## gaseous Se(iPr)Cl, name: chloro(isopropyl)selenium
binary-encounter-Bethe (BEB) theory on Hartree-Fock orbitals with an ωB97M-V threshold results
remark: not checked against measurements
total electron-impact ionization cross section at 70 eV: 15.1 Å²
total electron-impact ionization cross section at 100 eV: 14.5 Å²
total electron-impact ionization cross section at 200 eV: 11.2 Å²
total electron-impact ionization cross section at 500 eV: 6.42 Å²
total electron-impact ionization cross section at 1000 eV: 3.85 Å²

## gaseous SnCl2(NMe3), name: dichloro(trimethylamine)tin
binary-encounter-Bethe (BEB) theory on Hartree-Fock orbitals with an ωB97M-V threshold results
remark: not checked against measurements
total electron-impact ionization cross section at 70 eV: 20.2 Å²
total electron-impact ionization cross section at 100 eV: 19.4 Å²
total electron-impact ionization cross section at 200 eV: 15.1 Å²
total electron-impact ionization cross section at 500 eV: 8.67 Å²
total electron-impact ionization cross section at 1000 eV: 5.21 Å²